Computed values

| crystal | symmetry | case | theory | remark | average electron effective mass [m_e] |
|---|---|---|---|---|---|
| Ac₂NiMnO₆ (actinium nickel manganese oxide) | Fm3̄m, no. 225 | carriers: electrons | HSE06 with spin-orbit coupling where it matters | without spin-orbit coupling | 0.69 |